CdSnZn2Te4 [C2/m]
functional: HISS
lowest zone-center optical phonon frequency (negative if imaginary): -35.09 cm-1

CdZr2N [R3m]
functional: PET-OMat-S (machine-learned potential)
bulk modulus B0: 107 GPa

Ba4N2BrI [R-3m]
functional: BEEF-vdW
me*: 0.62 m_e

CdZn3Se3Te [Pmm2], +2.4% axial strain in the [010] direction
functional: Stillinger-Weber (force field)
energy relative to the unstrained structure: 3.867 meV per atom
stress along the uniaxial loading direction (positive for tension): 1.994 GPa